- CrMnAs2 (space group Pmn21, no. 31), (100)-plane biaxial strain: +1%: DFT-LDA near-Fermi-level density of states (DOS, window half-width ≈ 0.2 eV) 0.623 states/eV per atom, near-EF spin polarization -4.15 %, largest local spin magnetic moment μ_spin 1.929 μB
- Mg3Pb3Se2Te4 (space group P3m1, no. 156): HSE12s calculated lowest direct bandgap 1.228 eV
- Cs2NiF5 (space group P4/mmm): r²SCAN magnetization M 0.00 μ_B/atom
- Sr4Ni3PtIn4 (space group Pm, no. 6): r²SCAN formation energy -0.42 eV/atom
- SrMoFeP2 (space group I-4m2, no. 119), magnetic ordering: 120° spiral: r²SCAN near-Fermi-level density of states (DOS, window half-width ≈ 0.4 eV) 0.469 states/eV per atom, largest local spin magnetic moment μ_spin 2.458 μB
- A15 V3Pt, [111] axis strained uniaxially by -2%: MS1 near-Fermi-level density of states (DOS, window half-width ≈ 0.2 eV) 1.285 states/eV per atom
- GeSn8C3 (space group P3m1): r²SCAN average volume per atom 23.7 Å^3/atom
- Na2LiCa6N3Se3 (space group C2/m), +3% biaxial strain in the (100) plane, other dimensions held: PET-MAD-S 1.6+D3(BJ) (machine-learned potential) strain energy per atom 15.92 meV atom⁻¹, average of the two in-plane principal stresses (tension taken as positive) 4.084 GPa
- ilmenite LiNbO3, [1-100]–[0001] shear strain: +3.6%: r²SCAN calculated lowest direct bandgap 4.374 eV [experimental value: unstrained LiNbO3 (R3c): smallest direct gap = 4.0 eV (single crystal, 298 K, direct transition)]
- ordered CoMoSi1.5Ge0.5 (space group P4mm, no. 99): GGA-PBEsol near-Fermi-level density of states (DOS, window half-width ≈ 0.2 eV) 0.793 states/eV per atom
- Fr2HfF6 (space group P-3m1, no. 164): GGA-PBEsol average volume per atom 20.1 Å^3/atom
- Cs4RhO4 (space group C2/m): DFT-LDA largest local spin magnetic moment μ_spin 1.448 μB
- 1T-TiS2 (space group P-3m1), +4.5% shear strain between [1-100] and [11-20]: GFN1-xTB (tight binding) near-Fermi-level density of states (DOS, window half-width ≈ 0.2 eV) 1.655 states/eV per atom, mean magnitude of the group velocity on the Fermi surface 0.508 10⁵ m/s, strain energy per atom 4.988 meV atom⁻¹, τ 2.019 GPa
- CsOsBr6 (space group R-3m), at 4 GPa: rVV10+SOC (remark: doubtful: a missing or small moment may come from starting with too little spin, or none) magnetization M 0.19 μ_B/atom
- SrNb2S6 (space group P-31m, no. 162): BLYP average volume per atom 26.7 Å^3/atom
- NaYCo4O8 (space group F-43m, no. 216), (001)-plane biaxial strain: -1%: GGA-PBEsol calculated lowest direct bandgap 0.903 eV
- ordered Sr0.5Ca0.5AuGa (space group P-3m1, no. 164): PBEsol+D3(BJ)+SOC (remark: doubtful: the k-mesh, or the interpolation on it, may be too coarse) near-Fermi-level density of states (DOS, window half-width ≈ 0.2 eV) 0.572 states/eV per atom
- YHfN2 (space group R-3m, no. 166): PET-OMat-S (machine-learned potential) average volume per atom 12.9 Å^3/atom
- GeCl2Br2 (space group C2/c, no. 15), under 1.5 GPa: PBEsol+D3 average volume per atom 25.9 Å^3/atom
- Mn7Ge (space group Fm-3m, no. 225): DFT-LDA (remark: doubtful: it includes the strain energy of another functional's geometry) formation energy 0.85 eV/atom
- SiNH6F (space group R3m, no. 160): B3PW91 calculated Eg 7.09 eV
- Au2Cu (space group Fmmm, no. 69), ordered variant in I4/mmm: LAK near-Fermi-level density of states (DOS, window half-width ≈ 0.4 eV) 0.267 states/eV per atom
- Zr8Pt (space group I4/mmm, no. 139), cell parameters taken from Ta8Pt: r²SCAN near-Fermi-level density of states (DOS, window half-width ≈ 0.2 eV) 1.228 states/eV per atom
- ZrV2S (space group Cmcm, no. 63): PBEsol+DMFT maximum dynamically screened moment of a d shell in the paramagnetic state 0.170 μB, largest instantaneous d-shell magnetic moment 1.858 μB, mass enhancement m*/m 1.224
- Ta3VMn4Co8 (space group Pm-3m, no. 221), (111)-plane biaxial strain: +1%: GGA-PBEsol calculated Eg 0.00 eV
- Sc5Rh4Cu (space group P4/mmm, no. 123): GGA-PBEsol ρ 7.112 g/cm³, mean distance to the closest neighbouring atom 2.766 Å, unit cell dimension a 3.176 Å, unit-cell edge length c 16.21 Å, average Rh-site bond length (8 nearest neighbors) 2.765 Å
- SrBa2Te3 (space group P-3m1): MS2 harmonic mean of the directional hole effective masses 0.407 m_e
- Pd7Ni (space group Fm-3m, no. 225), non-spin-polarized: GGA-PBEsol average volume per atom 14.1 Å^3/atom
- Cd5MgTe5S (space group Cm, no. 8): r²SCAN (remark: doubtful: the gap is so narrow that the bands may be crossed or inverted) calculated Eg 0.10 eV
- Mn2Ni3Au3 (space group Pmmm): r²SCAN (remark: without LO-TO splitting) maximum zone-center phonon frequency (no LO-TO splitting) 232 1/cm
- In2Cu3 (space group R-3m, no. 166): PET-OMat-S (machine-learned potential) average volume per atom 17.3 Å^3/atom
- CrNi5Cu2 (space group I4/mmm): r²SCAN average volume per atom 10.9 Å^3/atom